When the reaction CH3OH* → CH3* + OH* on Mo(321) precovered with 1.2 C6H6 per nm² (1.67 nm² cell) is calculated with RPBE//rev-vdW-DF2, the reaction barrier measured from the adsorbed reactant is 0.79 eV and the reverse activation barrier from the separately adsorbed products is 2.90 eV.

When H2* → 2 H* on aluminum/scandium-terminated Al3Sc(111) precovered with 8.6 CH3* per square nanometre (supercell area of 1.16 nm²) is calculated with RPBE//rev-vdW-DF2, the reaction barrier measured from the adsorbed reactant is 0.78 eV, the reverse activation barrier from the separately adsorbed products is 1.37 eV and the ETS − E(gas-phase reactant) is 0.80 eV.

We ran r2SCAN+rVV10//rev-vdW-DF2 on the reaction Co(acac)2* → Co(acac)* + acac* on Co/Si-terminated CoSi(100) precovered with 3.8 I per nm² (1.56 nm² cell, acac: acetylacetonate) (remark: the same calculation in rev-vdW-DF2 missed its lab check on clean surfaces' barriers; the energy of spin polarization is rev-vdW-DF2's; a pose with a barely broken bond is lower; an adsorbed state may be short-lived; the surface itself rearranges; the search may have missed a lower arrangement of the layer; a lower path may have been missed; only an estimate, as no saddle converged; the slab's lower magnetic state isn't used; may be off by tenths of an eV, from the treatment of spin; may be bound too weakly, as this method favours another spin) and found that its reaction barrier measured from the adsorbed reactant is 0.70 eV.

We ran r2SCAN+rVV10//rev-vdW-DF2 on the reaction Ru(EtCp)(dmpd)* → Ru(EtCp)* + dmpd* on Ru(0001) precovered with 7.5 NH per nm² (1.59 nm² cell, dmpd: 2,4-dimethylpentadienyl) (remark: the same calculation in rev-vdW-DF2 missed its lab check on clean surfaces' barriers; the layer has a lower arrangement that the search missed; DFT didn't follow the whole path) and found that its reaction barrier measured from the adsorbed reactant is 1.79 eV and its ETS − E(gas-phase reactant) is 0.67 eV.